First-principles data

Sr2Ni4Si3 in I-4m2 by PET-OMat-S (machine-learned potential) (remark: without LO-TO splitting) -> maximum zone-center phonon frequency (no LO-TO splitting) 374 cm-1
ordered In₀.₂₅Ga₀.₇₅P in No. 156, -3% equibiaxial strain in (10-10) by GAM -> CBM effective mass 0.22 m₀
monoclinic BaBiO₃ in No. 12, uniaxially strained by +3% along [001] by hybrid DFT (HSE06) -> calculated minimum direct energy gap 2.037 eV, strain energy per atom 7.314 meV per atom, uniaxial stress (tension positive) 4.810 GPa
Lu1 Mn2 Sn2 in No. 139 by rev-vdW-DF2 (remark: not the ground state) -> N(E) within ~0.2 eV of EF 1.079 states/eV per atom, max. atomic spin moment ms 2.972 Bohr magnetons
MnRuRhGe in F-43m, -3% biaxial strain in the (001) plane, other dimensions held by DFT (LDA) -> net magnetization 1.00 μB/atom
D022 Mn₃Ga, at 4 GPa by DFT (PBEsol) -> volume 11.5 Å³ per atom
Ge1 Sc2 Te4 in No. 227 by GAM -> ΔHf -0.53 eV per atom
NaS in Cmce by SevenNet-0 (machine-learned potential) (remark: doubtful: it relaxed to a cell whose proportions differ from the given one's by over 8%) -> K0 19 GPa
ordered Cd₀.₈Zn₀.₂S in No. 160 by Stillinger-Weber (force field) (remark: without LO-TO splitting) -> maximum zone-center phonon frequency (no LO-TO splitting) 441 cm-1
Hg2 Se5 Sn4 Te1 in No. 156 by DFT (LDA) -> N(E) within ~0.4 eV of EF 0.366 states/eV per atom
Mg5 Se4 Te2 Zn1 in No. 156 by DFT (PBEsol) -> single-crystal elastic constant C33 74.58 GPa, single-crystal elastic constant C44 12.26 GPa, VRH Poisson's ratio 0.355, aggregate compressional wave velocity VP 4.114 km s⁻¹, speed of sound (shear waves, polycrystal) 1.949 km s⁻¹, Debye temperature (elastic) 215.8 K
C₅H₁₁NO₂ in No. 14 by r2SCAN+D3(BJ) (remark: doubtful: two programs disagree under rVV10) -> CBM effective mass 1.96 m₀
Hg1 S4 Sn1 Zn2 in No. 121, -1% equibiaxial strain in (001) by hybrid DFT (HSE06) -> volume 24.2 Å³ per atom
Sc3CoRh2Pt6 in C2/m, -1.2% biaxial strain in the (001) plane by BEEF-vdW -> N(E) within ~0.4 eV of EF 0.835 states/eV per atom, near-EF spin polarization -16.98 %, max. atomic spin moment ms 1.620 Bohr magnetons
C2 Ge2 Si3 in No. 160 by r2SCAN+rVV10 (remark: doubtful: it includes the strain energy of another functional's geometry) -> ΔHf 0.39 eV per atom
Ag1 Br6 Cu1 Ir1 in No. 146, -2.4% equibiaxial strain in (0001) by HSE06+D3(BJ) -> max. atomic spin moment ms 0.374 Bohr magnetons